Simulation summary

## Ni(CH3O2N2)2·2H2O in C2/c
r2SCAN+U+rVV10 results
net magnetic moment μ: 0.00 μB/atom

## NbVCu in P2<sub>1</sub>/m
DFT-r2SCAN results
C11: 260 GPa
C12: 123 GPa
C13: 128 GPa
C22: 216 GPa
C23: 127 GPa
C33: 245 GPa